Within DD-PBE0 on HSE06 geometries, the In_Hf–Lu_Hf center in monoclinic hafnium oxide (charge -1, spin 1/2, about C1 symmetry, nucleus: Lu with 7 O at 2.15 to 2.30 Å, part of the defect, 2.23 Å from the atom with the most spin) (remark: this charge is never the stable one) is found to have a Voronoi atomic spin population ρ of -0.001 electrons. The C_Si–Ga_Si center in 4H-silicon carbide (4H polytype, charge 0, spin 1/2, on the hexagonal site of Si and the quasi-cubic site of Si, about Cs symmetry, nucleus: C with 4 Si at 1.89 Å, 6.3 Å from the atom with the most spin, mean of 2 alike) was studied in r2SCAN on HSE06 geometries, where its Voronoi atomic spin population ρ equals 0.029 electrons.